- pristine RuAl (110) facet, surface Al atom (bonded to 6 Ru and 3 Al, and to Ni of the adsorbate; 0.1 Å below the adsorbate-free surface's top heavy atom; one of 2 alike) beside intact adsorbed NiCp2, coverage 1.00 × 10¹⁴ cm⁻²: r²SCAN on r²SCAN+rVV10 geometries (remark: partly dissociated, with a bond stretched by over 18%) Q_Bader of Al (ground state) 1.83 e, QTAIM charge of Al in the presence of the core hole, including the hole's charge 0.37 e
- RhSi (space group Pnma, #62), aluminum interstitial migration, c > a > b: DFT (r2SCAN) Q_Bader(Al), lowest-energy state 2.12 e, local magnetic moment on Al in the most stable configuration 0 Bohr magnetons, ΔV_rel (ground state) 16.6 Å3, d_min(Al-Si) in the lowest-energy configuration 2.38 angstrom, d_min(Al-Rh) in the lowest-energy configuration 2.39 angstrom